LDA predicts that Ag5NiSn2 (Pmm2) (-1% uniaxial strain along [100]) has a mean density of states in a window of roughly ±0.2 eV centred on EF of 0.321 states/eV per atom and a uniaxial stress σ (positive in tension) of -1.242 GPa.
MS2 predicts that GaSe (P63/mmc) (+3% biaxial strain in the (11-20) plane) has a mean density of states in a window of roughly ±0.2 eV centred on EF of 0.308 states/eV per atom.
r2SCAN gives Mn2Ir4HgGe (R-3m) (-3% biaxial strain in the (0001) plane) a mean density of states in a window of roughly ±0.2 eV centred on EF of 0.476 states/eV per atom, a spin polarisation near the Fermi level of 74.55 %, a highest spin moment of any atom of 3.624 Bohr magnetons, a strain energy of 34.19 meV atom⁻¹ and a mean biaxial stress (tension positive) of -12.45 GPa.
PW91 predicts that A15 GaMo₃ (Pm3̄n, #223) ((001) biaxial strain, ε∥ = +2.25%, ε⊥ = 0) has a mean density of states in a window of roughly ±0.2 eV centred on EF of 0.493 states/eV per atom.
r2SCAN gives AlGa (R3̄m, #166) a mean density of states in a window of roughly ±0.2 eV centred on EF of 0.374 states/eV per atom and a mean magnitude of the group velocity on the Fermi surface of 14.88 10⁵ m/s.
PBE gives WTiSi₄ (Amm2, #38) a mean density of states in a window of roughly ±0.2 eV centred on EF of 0.537 states/eV per atom.
PBE gives InTlAsCl (Fmmm, #69) a mean density of states in a window of roughly ±0.2 eV centred on EF of 0.182 states/eV per atom.
AM05 predicts that Sn₂InCuO₆ (Pmm2, #25) has a mean density of states in a window of roughly ±0.2 eV centred on EF of 0.241 states/eV per atom, a spin polarisation near the Fermi level of -66.71 % and a highest spin moment of any atom of 0.168 Bohr magnetons.
rev-vdW-DF2 gives MoZrTe₄ (P6̄m2, #187) ((0001) biaxial strain, ε∥ = +4.5%, ε⊥ = 0) (remark: doubtful) a mean density of states in a window of roughly ±0.2 eV centred on EF of 0.300 states/eV per atom.
LAK predicts that TaHf3N4 (R-3m) (at 1.5 GPa) has a mean density of states in a window of roughly ±0.2 eV centred on EF of 0.325 states/eV per atom.
r²SCAN+rVV10 gives TiWSSe₃ (P3m1, #156) ((0001) biaxial strain, ε = +2%) a mean density of states in a window of roughly ±0.2 eV centred on EF of 0.169 states/eV per atom.
LDA predicts that delta-TiN has a mean density of states in a window of roughly ±0.2 eV centred on EF of 0.422 states/eV per atom and a mean magnitude of the group velocity on the Fermi surface of 7.053 10⁵ m/s.
PBEsol predicts that SnSi₄Ge₅ (R3m, #160) ((0001) biaxial strain, ε = -2%) has a mean density of states in a window of roughly ±0.2 eV centred on EF of 0.101 states/eV per atom, a strain energy of 9.565 meV atom⁻¹ and a mean biaxial stress (tension positive) of -3.413 GPa.
PBEsol gives HfTiCN (R3m, #160) a mean density of states in a window of roughly ±0.2 eV centred on EF of 0.297 states/eV per atom and a mean magnitude of the group velocity on the Fermi surface of 6.659 10⁵ m/s.
PBE+D3 gives RbC₈ (P6/mmm, #191) ((0001) biaxial strain, ε = -1%) a mean density of states in a window of roughly ±0.2 eV centred on EF of 0.233 states/eV per atom and a mean biaxial stress (tension positive) of -6.756 GPa.
PBE predicts that TiLaO₂S (P4/mmm, #123) (under an applied pressure of 6 GPa) has a mean density of states in a window of roughly ±0.2 eV centred on EF of 0.373 states/eV per atom.
PBE predicts that NiTa₃Si₄ (Pm, #6) (remark: doubtful: the average over energy may be far from the value at the Fermi level itself, and can even change the other way) has a mean density of states in a window of roughly ±0.2 eV centred on EF of 0.437 states/eV per atom.
optB88-vdW predicts that Ru₂TaTi (P4/mmm, #123) ((110) biaxial strain, ε = +2%) has a mean density of states in a window of roughly ±0.2 eV centred on EF of 0.795 states/eV per atom and a mean magnitude of the group velocity on the Fermi surface of 3.605 10⁵ m/s.
PBE predicts that KLi6Sc (R-3m) has a mean density of states in a window of roughly ±0.2 eV centred on EF of 0.939 states/eV per atom.
r²SCAN+rVV10 predicts that Ni₃PtSi₄ (Pm, #6) (lattice parameters set to PtNi₃Ge₄ values) has a mean density of states in a window of roughly ±0.2 eV centred on EF of 0.303 states/eV per atom.
LDA predicts that Nb₂Se₅ (I4/mmm, #139) has a mean density of states in a window of roughly ±0.2 eV centred on EF of 0.528 states/eV per atom.
LDA predicts that rock-salt SnAs (Fm-3m) has a mean density of states in a window of roughly ±0.2 eV centred on EF of 0.309 states/eV per atom and a mean magnitude of the group velocity on the Fermi surface of 15.21 10⁵ m/s.
LDA predicts that SnNiAu₂ (Fm3̄m, #225) has a mean density of states in a window of roughly ±0.2 eV centred on EF of 0.540 states/eV per atom and a mean magnitude of the group velocity on the Fermi surface of 6.459 10⁵ m/s.
PBEsol predicts that CoBiS₃ (P4mm, #99) (uniaxial [001] strain of +1%) has a mean density of states in a window of roughly ±0.2 eV centred on EF of 0.775 states/eV per atom, a strain energy of 0.138 meV atom⁻¹ and a uniaxial stress σ (positive in tension) of 0.324 GPa.